Compound & Case & Method & Remark & Result \\
\hline
m-ZrO2(-111) hydroxylated with 4.5 bridging OH nm⁻² & (cyclopentadienyl)tris(dimethylamido)hafnium adsorbed, cell footprint 1.33 nm² & optB88-vdW//r²SCAN+rVV10 & not checked against measurements; a lower, reacted state exists; includes a rearrangement of the surface & molecular adsorption energy (negative if bound) -1.27 eV \\
reduced-density amorphous InGaZnO4 (ρ = 5.53 g cm⁻³) & Ga atom (bonded to 4 O; 3.87 Å from the defect) at an O vacancy (charge +2; the missing O was bonded to 1 In and 2 Ga; nearest metals In at 2.3 Å, Ga at 2.5 Å, Zn at 2.9 Å, Ga at 3.1 Å and Ga at 3.5 Å) & r²SCAN & not checked against measurements; a learned potential made the glass; without the cell's charged background, about 0.2 eV higher per unit of positive charge; with the core hole its sign may differ & initial-state Ga 1s binding-energy shift (relative to its element's mean in the defect-free film) 0.27 eV; initial-state Ga 1s binding-energy shift (relative to the same atom without the defect) 0.02 eV \\